rev-vdW-DF2 run on α-cristobalite SiO2(101) with 4.9 single silanols per nm², band of the O-H stretch of weakly hydrogen-bonded OH bonded to Si (the higher in wavenumber of 2 such; one mode per cell) at the reacting site after the step O-MoOCl3* + NH3 → O-MoOCl2(NH2)* + HCl (earlier: MoOCl4 binds at O-H and loses Cl as HCl), 1.6 nm² cell (remark: such values missed their lab check in r2SCAN+rVV10; the product may have lower forms) finished: ν̃_harm = 3639 1/cm